First-principles data

crystal & space group & theory & result \\
\hline
RbSrBiBr₆ & P312, trigonal & PET-OMAD-S (machine-learned potential) & shear modulus (Hill average) 3.58 GPa; Young's modulus (Hill average) 9.60 GPa; elastic constant C11 20.38 GPa; elastic constant C12 12.76 GPa; elastic constant C13 6.93 GPa; elastic constant C33 8.80 GPa \\
LuAlO₃ & Imma, orthorhombic & PBEsol & shear modulus (Hill average) 100.7 GPa; Young's modulus (Hill average) 259.2 GPa; Poisson's ratio (Hill average) 0.287; longitudinal speed of sound in a polycrystal 6.347 km/s; transverse speed of sound in a polycrystal 3.471 km/s \\
Ta₄Mo & R-3m, rhombohedral & MACE-MPA-0 (machine-learned potential) & shear modulus (Hill average) 55.08 GPa; Young's modulus (Hill average) 152.7 GPa; elastic constant C11 290.1 GPa; elastic constant C12 182.9 GPa; elastic constant C13 192.5 GPa; elastic constant C33 300.8 GPa \\
Ta₄CO & C2/m, monoclinic & SevenNet-0 (machine-learned potential) & shear modulus (Hill average) 74.20 GPa; Young's modulus (Hill average) 202.6 GPa; Poisson's ratio (Hill average) 0.365; longitudinal speed of sound in a polycrystal 4.847 km/s; transverse speed of sound in a polycrystal 2.235 km/s; elastic Debye temperature 311.0 K \\
RbKNaRhH₆ & P3m1, trigonal & BLYP & shear modulus (Hill average) 7.79 GPa; Young's modulus (Hill average) 19.16 GPa; highest zone-centre vibration of the computed cell 1747 cm⁻¹; energy of mixing from K2NaRhH6 and Rb2NaRhH6 in the P-3m1 structure 1.650 meV/atom; Poisson's ratio (Hill average) 0.230; longitudinal speed of sound in a polycrystal 3.118 km/s \\
Sn₂GeSi & P-4m2, tetragonal & SOGGA & shear modulus (Hill average) 33.88 GPa; Young's modulus (Hill average) 85.09 GPa; elastic constant C11 108.5 GPa; elastic constant C12 24.17 GPa; elastic constant C13 42.13 GPa; elastic constant C33 88.65 GPa \\
Ba₃SSe₂ & Immm, orthorhombic & PET-OMat-S (machine-learned potential) & shear modulus (Hill average) 21.78 GPa; Young's modulus (Hill average) 54.61 GPa; Poisson's ratio (Hill average) 0.254; longitudinal speed of sound in a polycrystal 3.783 km/s; transverse speed of sound in a polycrystal 2.173 km/s; elastic Debye temperature 217.4 K \\
Ti₄Pt₄In₂BiSb & I-4, tetragonal & PET-MAD-S 1.6+D3(BJ) (machine-learned potential) & shear modulus (Hill average) 50.09 GPa; Young's modulus (Hill average) 133.5 GPa; highest zone-centre vibration of the computed cell 248.8 cm⁻¹; energy of mixing from Ti2Pt2InSb and Ti2Pt2InBi in the I-42d structure 1.660 meV/atom; Poisson's ratio (Hill average) 0.333; longitudinal speed of sound in a polycrystal 4.322 km/s \\